Compound & Space group & Functional & Remark & Result & observed \\
\hline
MgZr & P4/nmm & r2SCAN & metallic, and in good metals electrons carry most of the heat & electronic thermal conductivity κ$_{e}$ at room temperature estimated using the Wiedemann-Franz law 38 W/(m K); K/μ 1.93; speed of longitudinal sound waves 4.84 km/s; transverse sound velocity 2.68 km/s; average sound velocity 2.98 km/s; θ$_{Debye}$ 312 K; minimum lattice thermal conductivity 0.70 W/(m K) & - \\
UAl3C3 & P63/mmc & r2SCAN & - & formation enthalpy -0.33 eV atom⁻¹ & - \\
palladium silver fluoride PdAg$_{2}$F & P-6m2, no. 187 & r2SCAN & - & cell volume per atom 14.7 Å³ per atom & - \\
intermetallic Nb$_{4}$VMn$_{5}$ & P4/mmm, no. 123 & r2SCAN & - & average Bader volume of Nb 14.8 Å^3; average Bader volume of V 12.0 Å^3; average Bader volume of Mn 14.5 Å^3 & - \\
ZrTiPd2Cu2In2 & P-4m2 & r2SCAN & - & elastic constant C$_{11}$ 225 GPa; elastic constant C$_{12}$ 74.2 GPa; elastic constant C$_{13}$ 132 GPa; elastic constant C$_{33}$ 166 GPa; elastic constant C$_{44}$ 70.9 GPa; elastic constant C$_{66}$ 16.8 GPa & - \\
intermetallic Fe$_{3}$Ni$_{2}$Pt$_{2}$ & C2/m, no. 12 & r2SCAN & - & Fe spin moment magnitude (with SOC) 3.12 μ_B; Ni spin moment magnitude (with SOC) 0.76 μ_B; Pt spin moment magnitude (with SOC) 0.41 μ_B; net μ$_{spin}$ (SOC) 11.22 μB per formula unit & - \\
TiPo & P63/mmc & r2SCAN & - & Drude plasma frequency 1.55 eV; root-mean-square Fermi velocity 1.77 ×10⁵ m/s; bulk resistivity × electron mean free path 45.9 ×10⁻¹⁶ Ω m²; lowest plasma frequency ω$_{p}$ 1.51 eV; maximum Drude plasma frequency 1.64 eV; product of resistivity and electron mean free path along the most favourable axis 35.9 ×10⁻¹⁶ Ω m² & - \\
Fr2AgGa3F12 & R-3m & r2SCAN & - & Ga quadrupolar coupling constant C$_{Q}$ (absolute value) 34.3 MHz; highest nuclear quadrupole resonance frequency of gallium 17.2 MHz & - \\
cyclopentadienylzirconium tribromide (ZrC$_{5}$H$_{5}$Br$_{3}$) & P-1, no. 2 & r²SCAN+rVV10 & - & m*$_{DOS}$ (electrons) 15 m0; effective density of states at the conduction band edge at room temperature 1.5e+21 cm^-3; energy distance from the lowest conduction band to the next 0.00 eV; hole effective mass m$_{p}$* 3.0 m0; hole DOS mass m$_{dh}$ 2.7 m0; VB effective density of states at room temperature 1.1e+20 cm^-3 & - \\
Ba2MgSnTe5 & Cmc21 & r²SCAN+rVV10 & - & energy above the convex hull 38 meV per atom; cohesive energy E$_{c}$ 3.69 eV atom⁻¹; mass per unit volume 5.43 g/cm³; formation energy E$_{f}$ calculated with spin–orbit coupling (SOC) -1.212 eV atom⁻¹ & - \\
intermetallic Mg$_{3}$ZnSn$_{3}$ & Cmmm, no. 65 & r2SCAN & - & cell volume per atom 23.4 Å³ per atom & - \\
cesium potassium fluoride Cs$_{2}$KF$_{3}$ & Immm, no. 71 & r2SCAN & - & effective hole mass parallel to b 0.82 m0; hole effective mass along [100] 27 m0 & - \\
VMn3Ru4 & Pmmm & r2SCAN & - & minimum V–Ru interatomic distance 2.53 Å; minimum Mn–Ru interatomic distance 2.58 Å & - \\
Rh2PdIn3 & P-3m1 & r2SCAN & - & In 5p orbital occupancy per atom 2.0; occupied In 5p band center relative to the Fermi level -4.14 eV & - \\
CrMnIrGe & F-43m & r²SCAN + spin-orbit coupling & - & spin part of the magnetisation 0.35 T & - \\
C$_{24}$H$_{42}$Br$_{2}$N$_{2}$S$_{2}$Si$_{2}$ & P-1, no. 2 & r²SCAN+rVV10 & - & m*$_{DOS}$ (electrons) 6.5 m0; effective density of states at the conduction band edge at room temperature 4.2e+20 cm^-3; energy distance from the lowest conduction band to the next 0.89 eV; hole effective mass m$_{p}$* 34 m0; hole DOS mass m$_{dh}$ 12 m0; VB effective density of states at room temperature 1e+21 cm^-3 & - \\
C16H17N & P21 & r²SCAN+rVV10 & - & formation enthalpy -0.01 eV atom⁻¹ & - \\
CuCmOTe & P4/nmm, no. 129 & r2SCAN & - & net magnetic moment 0.00 μB per formula unit & - \\
barium platinum antimonide Ba$_{6}$PtSb$_{2}$ & P-62m, no. 189 & r²SCAN+rVV10 & - & Fermi-level DOS including spin-orbit effects 0.87 per eV per atom & - \\
intermetallic BaMg$_{5}$Au$_{3}$ & Cmcm, no. 63 & r2SCAN & - & perceptual lightness L* 86; CIELAB a* 2; yellowness (b*) 2; CIELAB chroma C* 3 & - \\
La3SnO & Imm2 & r²SCAN+rVV10 & - & shear modulus G 24.0 GPa; Young's modulus 63.0 GPa; Poisson's ratio ν 0.31; mass per unit volume 6.57 g/cm³; inverse volume compressibility 53.8 GPa; elastic anisotropy (universal index) 1.2 & - \\
calcium zinc silicide CaZnSi & P6$_{3}$/mmc, no. 194 & r2SCAN & - & average Bader volume of Ca 14.5 Å^3; average Bader volume of Zn 20.6 Å^3; average Bader volume of Si 28.8 Å^3 & - \\
C$_{18}$H$_{10}$F$_{2}$N$_{2}$O$_{4}$ & P-1, no. 2 & r²SCAN+rVV10 & - & elastic constant C$_{45}$ 2.7 GPa; elastic constant C$_{46}$ -1.7 GPa; elastic constant C$_{56}$ -1.5 GPa & - \\
yttrium tin silicide Y$_{6}$SnSi$_{2}$ & Immm, no. 71 & r2SCAN & - & average Bader volume of Y 22.0 Å^3; average Bader volume of Sn 46.0 Å^3; average Bader volume of Si 30.2 Å^3 & - \\
YWO4Cl & C2/m & r2SCAN & - & average Bader volume of Y 12.5 Å^3; average Bader volume of W 11.4 Å^3; average Bader volume of O 16.3 Å^3; average Bader volume of Cl 31.1 Å^3 & - \\
Ba2Pb3O8 & C2/m & r2SCAN & - & E(VB) − E(VB−1) 0.14 eV & - \\
Rb3LiPu2O6 & C2/m & r2SCAN & - & electron effective mass along a 4.5 m0 & - \\
silver nickel aluminum fluoride Ag$_{2}$NiAlF$_{7}$ & Imma, no. 74 & r²SCAN+U & - & net spin moment 0.00 Bohr magnetons per atom & saturation moment per atom 0.00755 μB (spontaneous moment, extrapolated to 0 K, magnetisation) \\
Y$_{4}$N$_{3}$F & Cmmm, no. 65 & r2SCAN & - & elastic constant C$_{44}$ 89.1 GPa; elastic constant C$_{55}$ 109 GPa; elastic constant C$_{66}$ 82.4 GPa & - \\
copper chromium hafnium sulfide CuCrHfS$_{4}$ & Cm, no. 8 & r²SCAN shifted to the HSE06 gap & - & refractive index n for 589 nm light polarised at 46° to the c axis 3.36; refractive index at 589 nm for light polarized at 37° to a 3.94; n$_{b}$(589 nm) 4.14 & - \\
rubidium lead copper fluoride Rb$_{2}$PbCuF$_{6}$ & I4/m, no. 87 & r²SCAN shifted to the HSE06 gap & - & direct absorption onset at α = 1 μm⁻¹ 3.86 eV; calculated absorption threshold measured from the band-gap energy 0.07 eV; direct absorption onset at α = 10 μm⁻¹ 4.63 eV; direct absorption coefficient at 589 nm 0.00 per μm; ideal solar cell efficiency η (thickness L = 0.5 μm, direct absorption) 0.2 % & - \\
intermetallic Mg$_{2}$PdPt$_{9}$ & P4/mmm, no. 123 & r2SCAN & - & width of the photon-energy range with hyperbolic dispersion 0.00 eV; average imaginary part of the interband relative permittivity (800–2500 nm) 70 & - \\